Calculated properties

* La2Co4SiGeN2 (Amm2): LDA (remark: doubtful: it includes the strain energy of another functional's geometry) mixing enthalpy with respect to Cmcm LaCo2GeN and Cmcm LaCo2SiN -0.135 meV per atom